amorphous form of InGaZnO4, O atom (bonded to 1 In and 3 Zn; 2.80 Å from the defect) at an O vacancy holding one H (charge -1; as H on metal; the missing O was bonded to 3 In and 1 Zn; nearest metals In at 1.7 Å, Zn at 1.7 Å, In at 2.1 Å, In at 2.5 Å and Ga at 3.6 Å); LAK on r2SCAN geometries (remark: such values missed their lab check; a learned potential made the glass; it may ionize in a larger cell; metals trap two of the electrons, and in HSE06 such forms are almost never as stable as charge +1); C_Q(¹⁷O): 2.81 MHz
the reaction Si3H8* → SiH3SiH2* + SiH3* on Si-terminated C54-TiSi2(111) precovered with 10.3 CH3 per nm², 1.36 nm² cell; RPBE//rev-vdW-DF2 (remark: the surface itself rearranges; it may split as it lands; the layer has a lower arrangement that the search missed; may include a further rebuilding of the surface; only an estimate, as no saddle converged; the reactant is unbound in this method, so this means little); forward barrier Ea,fwd, referenced to the adsorbed reactant: 3.35 eV
wurtzite gallium mononitride [P63mc, hexagonal], Ca_Ga-Mn_Ga associate, charge 0, spin 3/2, about Cs symmetry, nucleus: Ca with 4 N at 2.21 to 2.29 Å, part of the defect, 3.17 Å from the atom with the most spin; r2SCAN on HSE06 geometries (remark: the isotropic part lacks core polarization); isotropic hyperfine coupling constant a_iso of ⁴³Ca: -0.69 MHz; anisotropic ⁴³Ca hyperfine constant b (A∥ = a + 2b): 0.06 MHz
germanium(II) telluride [R3m, rhombohedral], polar rhombohedral structure, in compression along [0001], other stresses relaxed; r2SCAN meta-GGA (remark: past the first instability in r2SCAN); bond distance r_Ge–Te (bond stretched most by the load, compressive strain 20%): 2.957 Å; bond distance r_Ge–Te (bond stretched most by the load, compressive strain 22%): 2.958 Å; bond distance r_Ge–Te (bond stretched most by the load, compressive strain 24%): 2.963 Å; bond distance r_Ge–Te (bond stretched most by the load, compressive strain 26%): 2.966 Å; bond distance r_Ge–Te (bond stretched most by the load, compressive strain 28%): 2.968 Å; bond distance r_Ge–Te (bond stretched most by the load, compressive strain 30%): 2.974 Å
α-cristobalite SiO2(101) with a single-silanol density of 4.9 nm⁻², band of the O-H stretch of weakly hydrogen-bonded OH bonded to Si (one mode per cell) at the reacting site after the step O-Ru(C5H5)(CO)2* + H2O → O-Ru(OH)(CO)2* + CpH (earlier: RuCpEt(CO)2 binds at O-H and loses Et as C2H6), 1.6 nm² cell; rev-vdW-DF2 (remark: such values missed their lab check in r2SCAN+rVV10; the product may have lower forms); ω_harm: 3556 1/cm
In-Ga-O in the amorphous phase (In:Ga at. ratio 1:2), O atom (bonded to 1 In and 2 Ga at 1.82 to 2.10 Å), defect-free, quenched sample 5; r2SCAN with semicore states (remark: such values missed their lab check; a learned potential made the glass); C_Q(¹⁷O): 6.14 MHz
Ruddlesden-Popper Sr4Ti3O10 with 1 Sr replaced by Pb per 2 formula units, stress-free, space group P1; r2SCAN+rVV10 (remark: not checked against measurements); effective CN of Pb atoms: 7.2; max. Pb displacement from ideal site: 0.19 Å; mean distance between titanium and its coordinating neighbours: 1.951 Å; minimum bond length around Ti: 1.874 Å; effective CN of Ti atoms: 6; max. Ti displacement from ideal site: 0.05 Å
short-circuited WSi2/o-HfO2/WSi2 heterostructure (polar Pca2_1 phase, Si-terminated electrodes, all layers (001)-oriented), 8 cation planes thick, tetragonal WSi2 strained to fit the film, abrupt single-domain model, polarization counted from cubic fluorite, polarized from bottom to top, with one O moved from the film's outermost layer into the electrode at the top interface, one per 52 Å², neutral cell, planes counted from the interface that the polarization points away from; r2SCAN+rVV10 (remark: not checked against measurements); defect-induced band shift in cation layer 7 with respect to the Fermi level: -0.72 eV; defect-induced band shift in cation layer 8 with respect to the Fermi level: -0.44 eV
monoclinic HfO2 [P21/c], interstitial H next to interstitial O, net spin 1 μB at charge -2 and 0 μB at charge -3, in a metastable form at charge -3; HISS (remark: one charge is never the lowest (negative U); the pair isn't bound at some charges; one vibration describes it poorly; from an extrapolated curve; such barriers missed their lab check, and real ones can be far lower); height of the crossing point above the initial-state minimum in the configuration coordinate diagram, electron capture at q = -2: 1.08 eV; ΔEb for e⁻ capture (Marcus), initial charge state -2: 0.06 eV
hafnon (hafnium(IV) silicate), N_O-N_O associate, charge -1, spin 1/2, about C1 symmetry, nucleus: O with 1 Si at 1.62 Å and 2 Hf at 2.18 to 2.23 Å, 2.85 Å from the atom with the most spin; HSE06 hybrid DFT (remark: this charge is never the stable one); ¹⁷O HFC principal value Aii (lowest in magnitude): -5.37 MHz; ¹⁷O principal hyperfine coupling constant (middle by magnitude): -5.46 MHz; largest-magnitude principal value of the ¹⁷O hyperfine tensor: -13.1 MHz; core-polarization contribution to the ¹⁷O isotropic hyperfine coupling constant: 1.80 MHz
rhombohedral dibismuth tritelluride, point defect Gd_Bi, with the pure elements as reservoirs; r2SCAN+rVV10 with HSE06 band edges (remark: the guest's 4f shell is frozen; not checked against measurements); E_form (EF at midgap): -3.29 eV; equilibrium charge state for a mid-gap Fermi level: 0.00 e
gas-phase ligand-exchange reaction Nb(CH3O)5 + Zn(C2H5)2 → Nb(C2H5)(CH3O)4 + Zn(C2H5)(CH3O); ωB97X-D3(BJ); molar reaction entropy ΔrS at T = 298 K and p = 1 bar: 9.2 J/(mol K); ΣZPE(products) − ΣZPE(reactants): 0.5 kJ mol⁻¹
rearranged form of bare monoclinic ZrO2(001), after replacing 11.2 O per nm² by S, reaction O(surface) + 1/2 S2(g) → S(surface) + 1/2 O2(g), 1.07 nm² cell; HSE06//r2SCAN+rVV10 (remark: not checked against measurements; a rebuilt layer, which a real surface needn't reach); average reaction energy from zero to this coverage: 1.97 eV
amorphous oxide with a metal composition of In:Ga:Zn = 1:4:1, O atom (bonded to 2 Ga; to 1 In and 2 Ga without the defect; 3.87 Å from the defect) at interstitial H (charge -1; as a hydroxyl; nearest metals Ga at 2.3 Å, Zn at 2.6 Å, Ga at 2.6 Å, In at 2.8 Å and Zn at 2.9 Å); r2SCAN meta-GGA (remark: such values missed their lab check; a learned potential made the glass; metals trap two of the electrons, and in HSE06 such forms are almost never as stable as charge +1; includes a lasting rearrangement of the glass); C_Q(¹⁷O): 5.27 MHz; η (EFG): 0.78
hydroxylated h-La2O3(0001) slab carrying 10.0 OH groups per nm², band of the Hf-O stretch of OH bonded to Hf and two La (mixed with the skeletal bend at La bonded to eight O; one mode per cell) at the reacting site before the step O-HfCl3* + H2O → O-HfCl2(OH)* + HCl (earlier: HfCl4 binds at O-H and loses Cl as HCl), 1.2 nm² cell; rev-vdW-DF2 (remark: one of several forms of this termination); ⟨d⟩ of the stretching bonds: 2.114 Å
Mo(N(CH3)2)4 adsorbed on Si-terminated Mo5Si3(110); detailed balance with unit sticking on r2SCAN+rVV10//rev-vdW-DF2 (remark: the same calculation in rev-vdW-DF2 missed its lab check on binding energies; some starts fell apart, so it may be short-lived); lg(k_des/s⁻¹) at T = 200 °C: -6.1; lg(k_des/s⁻¹) at T = 300 °C: -1.3; lg(k_des/s⁻¹) at T = 400 °C: 2.0